First-principles data

At the HSE06 ΔSCF on r2SCAN+rVV10 geometries level, an F atom (bonded to Mo; one of 2 alike) of intact adsorbed MoF6 on hydroxylated monoclinic HfO2(-111), with 2.3 terminal OH, 2.3 bridging OH and 2.3 H2O per nm² (coverage 0.76 per nm²) (remark: its lab check passed, but had no case like this; a bond of the surface opens; less sure, as electrons probably drifted into a level that the hole pulls down) shows an E_B(F 1s) (adsorbate-free surface E_vac = 0, calibrated to one experimental line) of 689.74 eV.